HLE16 gives GaInSSe [Pmn2_1] a calculated band gap of 1.67 eV. vdW-DF2 predicts that neutral interstitial copper (Cu_i) in Ga4CuAu3Sr2 [C222] (30-atom supercell) has a density of states within about 0.4 eV of the Fermi energy of 0.420 states/eV per atom.